PBEsol gives ordered In0.75Ga0.25N (space group Pm-3m, no. 221) a Poisson's ratio (Voigt–Reuss–Hill average) of 0.258, a polycrystalline longitudinal sound velocity of 6.321 km s⁻¹, a shear sound speed (polycrystalline) of 3.608 km s⁻¹ and a θ_D from elastic constants of 523.5 K.
HSE06 gives LaLi5 (space group F-43m, no. 216) a Poisson's ratio (Voigt–Reuss–Hill average) of 0.290, a polycrystalline longitudinal sound velocity of 3.764 km s⁻¹, a shear sound speed (polycrystalline) of 2.047 km s⁻¹ and a θ_D from elastic constants of 238.0 K.
CAM-B3LYP gives CaY2O4 (space group Fd-3m) a Poisson's ratio (Voigt–Reuss–Hill average) of 0.307, a polycrystalline longitudinal sound velocity of 6.770 km s⁻¹, a shear sound speed (polycrystalline) of 3.573 km s⁻¹ and a θ_D from elastic constants of 473.3 K.
PBEsol predicts that Hf7Te (space group Fm-3m, no. 225) has a Poisson's ratio (Voigt–Reuss–Hill average) of 0.308, a polycrystalline longitudinal sound velocity of 3.666 km s⁻¹, a shear sound speed (polycrystalline) of 1.930 km s⁻¹ and a θ_D from elastic constants of 232.7 K.